| Compound | Symmetry | Case | Functional | Remark | Result |
|---|---|---|---|---|---|
| gas-phase dissociative ionization e⁻ + PH2(OMe) → PH(OMe) + H⁺ + 2 e⁻ | - | - | B2GP-PLYP-D3(BJ)//ωB97X-D3(BJ) | not checked against measurements | thermochemical threshold at 0 K 16.78 eV |
| the gas-phase dissociative ionization e⁻ + MoH(CO) → Mo(CO) + H⁺ + 2 e⁻ | - | - | B2GP-PLYP-D3(BJ)//ωB97X-D3(BJ) | not checked against measurements | thermochemical threshold at 0 K 16.39 eV |
| oxygen interstitial defect in a-In-Zn-O, In/Zn = 1/2 | - | at a site where it rests at charge 0 as a peroxide ion, with O bonded to Zn at 1.97 Å, In at 2.09 Å, and O bonded to Zn at 2.06 Å, Zn at 2.12 Å, Zn at 2.18 Å | HSE | a learned potential made the glass; not checked against measurements, and a related check on crystals missed; a single hole may be bound too weakly; one site in one model; a lower form of another sort isn't counted | effective U of the defect -0.59 eV |
| reduced-density amorphous InGaZnO₄ (ρ = 5.24 g cm⁻³) | - | Ga atom (bonded to 4 O; 3.24 Å from the defect) at interstitial H (charge -1; as a hydroxyl; nearest metals Zn at 2.4 Å, In at 2.6 Å, In at 3.0 Å, Ga at 3.2 Å and Ga at 3.2 Å) | r²SCAN | not checked against measurements; a learned potential made the glass; metals trap two of the electrons, and in HSE06 such forms are almost never as stable as charge +1; includes a lasting rearrangement of the glass; without the cell's charged background, about 0.2 eV higher per unit of positive charge; with the core hole its sign may differ | Ga 1s BE shift (initial state only) vs. mean Ga BE of the defect-free film 0.31 eV; initial-state Ga 1s core-level binding energy shift relative to the same atom in the defect-free structure 0.05 eV |
| gas-phase atomization of SrO to Sr + O | - | - | ωB97M-V//ωB97X-D3(BJ) | not checked against measurements | bond strength (BDE, 0 K) 4.01 eV |
| the reaction Ru(C2H5)(Cp)* → Ru(Cp)* + C2H5* on Ru(0001) | - | - | r²SCAN+rVV10//rev-vdW-DF2 | the same calculation in rev-vdW-DF2 missed its lab check; no saddle, as the path falls straight to the products | energy of the highest point on the proposed path relative to the adsorbed reactant 0.19 eV |
| adsorbed CF₂ on a bare monoclinic ZrO₂ (1̄11) surface | - | coverage 0.75 per nm², intact | RPBE-D3//r²SCAN+rVV10 | not checked against measurements; partly dissociated, with a bond stretched by over 18%; at best metastable, as a reacted form is lower in r2SCAN+rVV10; a bond of the surface opens | E_ads (negative for stable adsorption) -1.51 eV |
| non-crystalline HfO₂ with 6.7 surface OH groups per square nanometer | - | (cyclopentadienyl)tris(dimethylamido)hafnium adsorbed on a full inhibitor layer of butyltrihydroxysilane (bound by Si(nBu)(OH)3 + OH* → SiC4H11O3* + H2O; 4.2 per nm²), 1.19 nm² cell, gas at 10 Pa | transition-state theory on ωB97M-V//r²SCAN+rVV10 | not checked against measurements; one patch of a glass that a learned potential made; the reference layer relaxed to a lower form; with estimated vibrations | lg θ_eq for molecular adsorption at 250 °C, with no reactions considered -6.8 |
| Si(100)-(2×1), with one Cl on each dimer atom | - | etch step (*Si)2(*SiCl)Si• + CH2F2(g) → (*Si)2(*SiCl)SiF + CH2F(g) (the dangling bond taking F from CH2F2), 1.18 nm² cell | rev-vdW-DF2//r²SCAN+rVV10 | not checked against measurements | reactant adsorption energy (negative if bound) -0.19 eV; reaction energy from separated reactants to separated products -0.43 eV; reaction energy before product desorption (relative to isolated reactants) -0.56 eV; desorption energy E_des of the volatile product 0.13 eV |
| the gas-phase abstraction Al(C2H5)3 + CH3 → Al(CH3CH)(C2H5)2 + CH4 | - | - | ωB97M-V//ωB97X-D3(BJ) | this method missed its lab check on activation energies | enthalpy barrier at 298 K with respect to the free reactants on the doublet potential energy surface 36.1 kJ/mol |
| WSi2 | I4/mmm | Ni on Si's site | r²SCAN | not checked against measurements; may not be converged with the cell's size | Ni impurity formation energy, referenced to bulk Ni and bulk Si 1.20 eV |
| reaction Ni(EtCp)2* → Ni(cyclo[C(CHCH3)CHCHCHCH])(EtCp)* + H* on Si-terminated NiSi2(111) | - | - | rev-vdW-DF2 | this method missed its lab check | reaction barrier measured from the adsorbed reactant 0.62 eV; apparent activation energy relative to the gas-phase reactant -0.94 eV |